Relaxed structures from a DFT study of these cases:
- a Si dangling bond (backed by three N) with added F near the interface of Si3N4 on the polar faces of Al0.25Ga0.75N
- a Si dangling bond (backed by three N) near the interface of Si3N4 on the polar faces of Al0.25Ga0.75N

They can include metastable forms and reference structures, such as a clean host or a free molecule. Learned potentials proposed many of the starting structures, and made any amorphous part.

A periodic cell (Al20FGa55H20N146Si50), relaxed in r2SCAN:
292
Lattice="11.4786 0 0 -0.4415 11.4701 0 -0.3003 -0.2072 23.7841" pbc="T T T"
N 10.2 1.197 0.479
N 0.054 6.625 0.551
N 9.18 4.396 0.695
N 7.001 1.963 0.768
N 3.828 2.713 0.837
N 0.755 3.519 0.847
N 6.103 5.015 0.774
N 2.123 8.894 0.836
N 10.562 9.674 0.795
N 4.29 11.08 0.772
N 1.632 0.411 0.94
N 3.107 5.801 0.939
N 8.31 7.362 0.904
N 5.242 8.036 0.896
N 7.476 10.399 0.967
Ga 8.743 2.491 1.259
Ga 10.151 7.843 1.328
Al 9.252 10.967 1.304
Ga 6.533 0.261 1.407
Ga 3.353 0.896 1.44
Al 0.409 1.677 1.359
Ga 5.691 3.174 1.39
Ga 10.959 4.864 1.411
Al 4.769 6.259 1.446
Ga 1.803 7.045 1.383
Al 0.847 10.185 1.421
Ga 2.584 4.097 1.463
Ga 7.841 5.56 1.457
Ga 6.984 8.618 1.534
Ga 3.901 9.327 1.487
N 9.23 10.931 3.215
N 0.362 1.752 3.271
N 8.793 2.509 3.254
N 5.668 3.312 3.348
N 10.969 4.843 3.317
N 10.106 7.84 3.28
N 0.865 10.073 3.322
N 6.532 0.197 3.353
N 3.493 0.952 3.382
N 2.581 4.055 3.406
N 7.832 5.543 3.372
N 4.83 6.324 3.366
N 1.742 7.109 3.372
N 6.952 8.607 3.437
N 3.901 9.316 3.411
Ga 1.688 0.443 3.927
Ga 10.103 1.236 3.941
Ga 6.999 2.005 3.931
Al 3.048 5.826 3.93
Ga 10.55 9.646 3.929
Ga 3.908 2.751 3.989
Ga 0.811 3.514 3.972
Ga 9.208 4.281 3.958
Al 6.091 5.05 3.972
Ga -0.027 6.607 3.993
Ga 8.337 7.34 3.977
Al 5.22 8.073 4.01
Al 2.143 8.853 3.997
Ga 7.458 10.428 3.964
Ga 4.348 11.139 4.029
N 3.005 5.843 5.85
N 1.698 0.459 5.892
N 10.102 1.224 5.889
N 6.992 1.955 5.896
N 3.901 2.75 5.927
N 0.781 3.542 5.921
N 9.259 4.298 5.901
N 6.111 5.04 5.854
N -0.024 6.559 5.939
N 8.342 7.36 5.908
N 5.197 8.129 5.886
N 2.17 8.852 5.894
N 10.541 9.65 5.875
N 7.427 10.454 5.911
N 4.375 11.128 5.978
Al 6.552 0.212 6.532
Ga 8.767 2.496 6.514
Ga 5.674 3.258 6.536
Ga 2.576 4.051 6.529
Al 10.99 4.801 6.525
Ga 7.878 5.555 6.498
Ga 4.78 6.319 6.52
Al 1.729 7.096 6.495
Ga 10.12 7.873 6.534
Ga 6.981 8.643 6.504
Al 3.899 9.365 6.524
Ga 9.216 10.914 6.543
Ga 3.459 0.964 6.566
Ga 0.39 1.737 6.563
Ga 0.837 10.143 6.553
N 6.542 0.219 8.431
N 11.001 4.792 8.416
N 7.833 5.554 8.429
N 1.736 7.099 8.381
N 6.951 8.629 8.443
N 3.927 9.332 8.409
N 3.428 1.005 8.524
N 0.424 1.702 8.527
N 8.765 2.503 8.45
N 5.637 3.287 8.489
N 2.618 4.009 8.486
N 4.835 6.318 8.474
N 10.116 7.912 8.47
N 0.853 10.192 8.52
N 9.218 10.916 8.49
Ga 9.209 4.313 9.029
Ga -0.027 6.603 9.03
Ga 8.323 7.362 9.012
Al 5.227 8.094 9.031
Ga 10.094 1.236 9.113
Ga 6.987 2.004 9.094
Al 3.905 2.76 9.11
Ga 0.849 3.518 9.139
Al 6.113 5.036 9.054
Ga 3.029 5.817 9.099
Ga 2.161 8.86 9.121
Ga 7.433 10.412 9.086
Ga 4.314 11.136 9.068
Al 1.724 0.454 9.172
Ga 10.567 9.697 9.194
N 9.207 4.317 10.948
N 6.134 5.009 10.944
N 0 6.644 10.948
N 8.354 7.386 10.914
N 5.214 8.095 10.911
N 3.91 2.77 11.007
N 2.975 5.846 11.042
N 7.433 10.421 11.043
N 4.265 11.056 11.002
N 1.69 0.455 11.091
N 10.076 1.299 11.053
N 7.047 1.996 11.059
N 0.826 3.497 11.134
N 2.187 8.812 11.086
N 10.565 9.761 11.207
Ga 10.978 4.872 11.533
Ga 6.466 0.185 11.582
Al 8.796 2.585 11.58
Ga 5.675 3.241 11.642
Ga 7.871 5.624 11.577
Ga 4.793 6.284 11.566
Ga 10.112 7.902 11.593
Ga 6.989 8.6 11.557
Al 3.937 9.276 11.615
Ga 3.476 0.973 11.717
Al 0.359 1.708 11.659
Al 1.682 7.076 11.69
Ga 2.611 4.063 11.794
Ga 9.134 11.03 11.761
Ga 0.951 10.121 11.882
H 0.242 1.507 13.237
H 3.672 1.129 13.29
N 6.086 0.066 13.406
N 8.965 2.948 13.383
N 6.992 8.28 13.43
N 10.811 5.206 13.458
N 8.09 5.769 13.482
N 5.01 6.132 13.46
N 10.013 7.817 13.475
N 1.411 7.161 13.563
N 4.07 8.714 13.557
N 5.57 3.17 13.738
N 2.947 4.297 13.667
N 9.02 0.01 13.8
N 1.583 9.838 13.833
H -0.002 4.537 13.879
Si 9.163 4.57 13.931
H 6.541 3.425 13.957
Si 8.412 7.418 13.984
H 4.271 9.645 13.959
Si -0.202 6.852 14.125
Si 5.504 7.64 14.057
Si 4.546 4.688 14.223
H 0.461 2.652 14.318
Si 2.407 8.351 14.335
H 9.303 10.97 14.355
Si 5.607 1.375 14.461
Si 6.944 11.212 14.466
Si 8.845 1.734 14.572
N 0.558 3.399 15.019
N 7.264 1.412 15.145
Si 2.177 3.921 15.137
Si 0.903 10.608 15.13
N 1.516 0.812 15.405
N 9.209 4.322 15.598
N 10.677 10.634 15.56
N 3.368 2.754 15.718
N 8.492 7.86 15.663
N 6.547 10.187 15.724
N 4.653 0.477 15.773
N 10.098 1.838 15.783
N 5.715 7.687 15.754
N -0.386 6.807 15.882
Si 10.621 3.462 16.035
N 4.678 4.866 15.954
N 2.852 8.055 16.025
Si -0.113 0.796 16.162
Si 3.022 1.192 16.155
H 9.023 5.111 16.202
N 1.946 5.272 16.268
Si 7.09 8.627 16.288
Si 4.53 3.372 16.849
Si 9.783 7.607 16.751
Si 4.434 7.94 16.79
N 1.306 10.028 16.772
Si 5.28 10.862 16.765
H 6.413 2.083 16.913
Si 0.492 5.764 17.012
Si 3.439 5.434 17.083
Si -0.346 10.185 17.178
N 4.27 9.583 17.432
N 11.066 4.215 17.48
Si 2.537 9.161 17.456
N 5.692 2.379 17.578
F 6.774 5.931 17.583
N 2.59 1.378 17.804
N 10.334 8.902 17.827
N -0.17 0.294 17.892
N 7.304 8.78 17.92
N 6.858 0.102 18.026
N 9.39 6.453 17.958
N 4.046 6.737 18.011
N 3.488 4.028 18.07
H 2.04 0.636 18.212
H 8.749 2.129 18.503
N 0.608 6.746 18.462
Si 7.933 5.981 18.638
Si 7.348 10.251 18.683
Si 2.644 2.764 18.799
Si 10.058 3.874 18.914
Si 5.936 1.264 18.979
N 9.633 2.19 19.004
N 8.349 4.407 19.167
Si 10.568 6.517 19.228
N 2.12 8.851 19.209
Si 10.324 0.655 19.299
N 8.933 10.647 19.448
Si 10.077 9.294 19.505
Si 4.292 6.278 19.722
N 4.92 -0.015 19.784
N 1.243 3.035 19.813
Si 1.619 7.263 19.804
N 3.728 2.361 20.042
N 10.905 4.985 19.95
N 5.425 4.893 20.05
N 2.557 5.845 20.147
N 7.504 6.693 20.141
N 6.511 9.788 20.125
N 6.375 2.466 20.221
N 9.889 7.767 20.214
Si 7.104 4.035 20.278
N 2.102 0.329 20.353
N 4.883 7.859 20.373
Si 6.563 8.05 20.45
Si 1.684 10.073 20.431
Si 1.11 4.66 20.469
N -0.054 9.873 20.479
Si 3.726 0.782 20.643
Si 4.884 3.367 20.626
Si 4.702 9.807 20.605
Si 1.101 1.609 20.902
N 10.969 0.926 21.021
H -0.404 10.703 20.976
Si 8.723 7.204 21.296
N 0.712 7.369 21.437
H 0.178 8.238 21.396
N 3.093 9.908 21.53
Si 7.128 10.216 21.7
N 7.696 8.505 21.887
N 7.366 4.288 22.037
N 8.366 0.272 22.079
N 0.781 4.824 22.193
N 5.473 10.233 22.239
N 4.031 0.958 22.327
N 4.522 3.645 22.293
N 9.57 6 22.258
Si 9.828 1.255 22.388
N 1.653 2.298 22.395
N 10.116 3.028 22.394
H 5.52 6.13 22.416
Si -0.129 6.237 22.522
H 7.621 0.768 22.596
Si 8.961 4.365 22.709
Si 5.786 4.73 22.803
Si 3.992 10.854 22.805
Si 3.407 2.429 22.897
Si 0.374 3.35 22.908
H 1.895 8.663 23.598
H 10.331 9.482 23.558
H 7.91 7.244 23.676
H 4.963 7.878 23.658
H 6.964 10.08 23.768

A periodic cell (Al20FGa55H20N146Si50), relaxed in r2SCAN:
292
Lattice="11.4786 0 0 -0.4415 11.4701 0 -0.3003 -0.2072 23.7841" pbc="T T T"
H 7.256 10.299 0.034
N 10.19 1.171 0.473
N 0.051 6.612 0.537
N 9.23 4.384 0.744
N 6.992 1.956 0.808
N 3.836 2.705 0.826
N 0.769 3.503 0.832
N 2.125 8.889 0.844
N 10.561 9.662 0.82
N 4.301 11.065 0.799
N 1.635 0.404 0.938
N 6.065 5.029 0.852
N 8.304 7.343 0.93
N 5.238 8.029 0.928
N 3.097 5.798 0.95
N 7.464 10.402 1.016
Ga 8.742 2.502 1.249
Al 0.402 1.665 1.348
Ga 10.139 7.833 1.324
Al 9.247 10.949 1.315
Ga 6.537 0.262 1.448
Ga 3.355 0.891 1.436
Ga 5.692 3.181 1.408
Ga 10.975 4.852 1.416
Ga 7.847 5.534 1.449
Ga 1.789 7.039 1.373
Al 0.838 10.176 1.41
Ga 2.585 4.086 1.452
Al 4.756 6.259 1.473
Ga 6.987 8.605 1.547
Ga 3.899 9.313 1.509
N 9.226 10.928 3.232
N 0.357 1.747 3.266
N 8.79 2.505 3.264
N 10.981 4.837 3.329
N 10.105 7.833 3.288
N 0.86 10.071 3.321
N 6.526 0.195 3.388
N 3.488 0.95 3.382
N 5.662 3.308 3.37
N 2.58 4.048 3.404
N 7.831 5.538 3.384
N 4.816 6.327 3.394
N 1.735 7.109 3.373
N 3.895 9.316 3.431
N 6.947 8.603 3.457
Ga 1.682 0.44 3.913
Ga 10.096 1.234 3.939
Ga 7 2.006 3.934
Ga 9.209 4.279 3.949
Al 3.038 5.824 3.925
Ga 10.546 9.64 3.922
Ga 3.904 2.748 3.988
Ga 0.811 3.509 3.966
Al 6.088 5.051 3.97
Ga -0.031 6.604 3.991
Ga 8.334 7.331 3.973
Al 5.214 8.074 4.02
Al 2.134 8.852 3.994
Ga 7.456 10.423 3.97
Ga 4.34 11.14 4.035
N 1.693 0.461 5.887
N 10.096 1.226 5.893
N 6.988 1.958 5.907
N 3.894 2.75 5.931
N 0.775 3.542 5.921
N 9.254 4.299 5.904
N 6.105 5.043 5.859
N 2.993 5.844 5.852
N -0.032 6.561 5.942
N 8.336 7.363 5.912
N 5.19 8.135 5.899
N 2.162 8.855 5.895
N 10.534 9.653 5.876
N 7.422 10.457 5.922
N 4.367 11.133 5.986
Al 6.546 0.216 6.528
Ga 0.384 1.738 6.55
Ga 8.762 2.501 6.508
Ga 5.669 3.26 6.526
Ga 2.568 4.051 6.517
Al 10.983 4.804 6.515
Ga 7.874 5.559 6.486
Ga 4.772 6.321 6.507
Al 1.718 7.1 6.484
Ga 10.112 7.876 6.525
Ga 6.979 8.646 6.498
Al 3.889 9.372 6.519
Ga 0.828 10.147 6.54
Ga 9.21 10.917 6.537
Ga 3.451 0.965 6.558
N 6.534 0.227 8.434
N 10.99 4.8 8.412
N 7.826 5.565 8.424
N 1.721 7.11 8.372
N 6.946 8.64 8.443
N 3.917 9.345 8.41
N 3.42 1.009 8.522
N 0.415 1.706 8.52
N 8.756 2.511 8.454
N 5.63 3.292 8.486
N 2.608 4.013 8.479
N 4.826 6.328 8.469
N 10.104 7.921 8.467
N 0.842 10.201 8.513
N 9.209 10.922 8.491
Ga 9.197 4.324 9.016
Al 6.107 5.043 9.031
Ga -0.041 6.614 9.014
Ga 8.313 7.37 9.001
Al 5.221 8.108 9.008
Ga 10.087 1.243 9.099
Ga 6.979 2.009 9.086
Al 3.898 2.764 9.091
Ga 0.835 3.523 9.116
Ga 3.015 5.827 9.065
Ga 2.148 8.87 9.1
Ga 7.424 10.423 9.079
Ga 4.309 11.149 9.065
Al 1.716 0.462 9.156
Ga 10.558 9.702 9.178
N 9.19 4.335 10.942
N 6.126 5.021 10.924
N -0.02 6.661 10.938
N 8.34 7.401 10.912
N 5.211 8.121 10.892
N 10.067 1.308 11.044
N 3.903 2.779 10.991
N 2.956 5.864 11.008
N 7.423 10.439 11.047
N 4.265 11.074 11.011
N 1.682 0.468 11.075
N 7.037 2.003 11.064
N 0.805 3.504 11.117
N 2.173 8.828 11.071
N 10.556 9.77 11.201
Ga 10.964 4.886 11.508
Ga 4.779 6.308 11.493
Ga 6.984 8.621 11.541
Ga 6.459 0.196 11.602
Al 0.349 1.714 11.639
Al 8.791 2.597 11.559
Ga 5.666 3.255 11.612
Ga 7.854 5.642 11.565
Ga 10.095 7.917 11.589
Al 3.921 9.293 11.58
Ga 3.463 0.987 11.712
Ga 2.591 4.073 11.73
Al 1.665 7.091 11.66
Ga 9.132 11.039 11.74
Ga 0.939 10.142 11.857
H 0.24 1.478 13.219
H 3.638 1.132 13.282
N 8.986 2.962 13.362
N 10.795 5.236 13.437
N 4.999 6.183 13.38
N 6.984 8.328 13.435
N 6.103 0.095 13.453
N 8.067 5.794 13.486
N 1.385 7.191 13.534
N 9.984 7.846 13.484
N 4.051 8.747 13.529
N 2.918 4.324 13.595
N 5.579 3.22 13.741
N 9.037 0.016 13.803
H -0.014 4.562 13.844
N 1.576 9.875 13.816
H 6.543 3.523 13.93
Si 9.154 4.592 13.905
H 4.246 9.684 13.918
Si 8.389 7.444 13.994
Si 5.481 7.678 14
Si 4.497 4.76 14.129
Si -0.221 6.874 14.107
H 0.453 2.631 14.246
Si 2.375 8.383 14.293
H 9.338 10.988 14.349
Si 5.686 1.445 14.487
Si 8.892 1.743 14.543
Si 6.975 11.231 14.498
N 0.557 3.383 14.941
Si 2.162 3.933 15.065
Si 0.922 10.636 15.129
N 7.324 1.444 15.167
N 1.57 0.833 15.435
N 10.696 10.677 15.544
N 9.203 4.319 15.566
N 3.407 2.787 15.65
N 5.671 7.721 15.709
N 8.457 7.892 15.705
N 10.124 1.841 15.77
N 4.545 5.023 15.826
N 6.606 10.229 15.813
N 4.752 0.612 15.857
N -0.413 6.821 15.861
Si 10.633 3.468 15.972
N 2.796 8.065 15.979
Si -0.07 0.826 16.168
Si 3.076 1.246 16.166
H 9.026 5.092 16.194
N 1.855 5.267 16.196
Si 7.027 8.611 16.283
H 6.763 2.658 16.741
Si 4.563 3.538 16.696
Si 9.792 7.615 16.748
Si 4.356 7.952 16.705
N 1.293 10.027 16.767
Si 5.269 10.889 16.779
Si 3.326 5.473 16.99
Si 0.432 5.751 16.991
Si -0.354 10.206 17.163
N 6.061 3.084 17.354
N 11.052 4.206 17.425
N 4.236 9.607 17.364
Si 2.505 9.159 17.468
F 6.742 6.128 17.647
N 2.723 1.376 17.828
N 10.306 8.927 17.804
N -0.121 0.317 17.884
N 9.397 6.466 17.947
N 3.965 6.748 17.913
N 3.487 4.04 17.961
N 7.071 8.752 18.005
N 6.857 0.097 18.077
H 2.155 0.637 18.218
H 8.913 2.003 18.192
N 0.591 6.713 18.451
Si 7.968 5.989 18.671
Si 2.758 2.774 18.818
Si 9.969 3.851 18.806
N 8.229 4.327 18.813
Si 7.401 10.29 18.76
N 9.617 2.157 18.914
Si 6.634 3.706 18.885
Si 10.559 6.495 19.24
N 2.111 8.828 19.207
Si 10.369 0.677 19.287
Si 6.062 0.873 19.349
N 8.983 10.654 19.373
Si 10.119 9.276 19.517
Si 4.23 6.183 19.571
Si 6.5 8.074 19.575
N 5.397 4.758 19.726
N 1.306 3.007 19.776
Si 1.605 7.231 19.798
N 10.817 4.915 19.891
N 6.411 2.378 19.994
N 4.498 11.262 19.955
N 3.823 2.351 20.088
N 2.55 5.808 20.094
N 7.51 6.816 20.095
N 4.89 7.824 20.12
N 9.893 7.754 20.188
N 6.634 9.698 20.192
N 2.155 0.289 20.367
Si 1.047 4.603 20.434
N -0.031 9.871 20.482
Si 1.712 10.027 20.471
Si 3.751 0.772 20.686
Si 5.049 3.354 20.69
Si 4.713 9.551 20.766
Si 1.129 1.591 20.887
N 10.981 0.934 20.979
H -0.39 10.695 20.983
Si 8.694 7.316 21.348
N 0.697 7.319 21.395
H 0.16 8.185 21.361
N 3.089 9.77 21.612
Si 7.247 10.03 21.799
N 8.337 0.244 22.024
N 0.742 4.793 22.146
N 9.544 5.999 22.227
N 8.191 8.692 22.191
N 4.591 3.62 22.299
N 7.322 4.226 22.272
N 5.502 10.046 22.3
N 4.081 0.905 22.351
Si 9.791 1.246 22.385
N 1.674 2.281 22.376
N 10.107 3.002 22.398
H 5.448 6.08 22.409
H 7.573 0.757 22.487
Si -0.181 6.206 22.505
Si 8.896 4.358 22.716
Si 4.028 10.782 22.845
Si 3.441 2.412 22.887
Si 0.357 3.319 22.892
Si 5.862 4.723 22.873
H 1.913 8.666 23.607
H 10.212 9.435 23.58
H 7.939 7.276 23.702
H 4.965 7.861 23.691
